Simulation summary

Q: What does r2SCAN give for intermetallic Mg8RhCu2 (C2/m)?
A: The volume per atom is 18 Å3/atom.